First-principles data

Formula & Space group & Case & Functional & Remark & Theoretical energy band gap [eV] \\
\hline
Ga4Al5InP4Sb6 & Cm & - & evGW0@r²SCAN & - & 0.8 \\
Pd8In & - & (110) film, about 12 Å thick ({100} on the underlying cubic axes), with Cu for the outermost Pd & PBEsol & - & 0.0 \\
V3Cr & P4/mmm & (110) surface, 6.2 Å film & HSE06 & - & 0.0 \\
(100) LaMnTiGe$_{2}$ surface & I$\bar{4}$m2 & slab thickness = 4.1 Å & r2SCAN & doubtful & 0.0 \\
ZrRuCoAl & Imm2 & - & LDA & - & 0.0 \\
(101) TiRu$_{5}$Si$_{4}$ surface & P4/mmm & slab thickness = 8.6 Å & r²SCAN+D3(BJ)-ATM & - & 0.0 \\
(010) FePdSb$_{4}$ surface & P2$_{1}$/c & slab thickness = 6.4 Å & r²SCAN+rVV10 & - & 0.0 \\
(100) In$_{3}$P$_{2}$As surface & Pmn2$_{1}$ & slab thickness = 10.5 Å & HSE06 & - & 1.6 \\